First-principles data

[DFT-PBEsol] Ir3RuO8 in No. 71: calculated band gap = 0.00 eV
[DFT-HSE06] NiCu3(110) slab in No. 123, 5.3 Å film: calculated band gap = 0.00 eV; vs experiment: bulk Cu0.75Ni0.25 (alloy, Fm-3m): band gap 0 eV (metallic, no gap)